First-principles data

formula & method & remark & log10 of an upper bound on the high-pressure rate constant in s⁻¹ (200 °C) & log10 of an upper bound on the high-pressure rate constant in s⁻¹ (300 °C) & log10 of an upper bound on the high-pressure rate constant in s⁻¹ (400 °C) \\
\hline
gas-phase reaction AlH2(SiH3) → AlH2 + SiH3 & a collision-limit estimate on PBE0-D3(BJ) & not checked against measurements & -14.3 & -8.9 & -5.2 \\
the gas-phase reaction SnCl(NH2)3 → Sn(NH2)3 + Cl & a collision-limit estimate on r2SCAN-D4//PBE0-D3(BJ) & not checked against measurements & -24.0 & -16.9 & -11.9 \\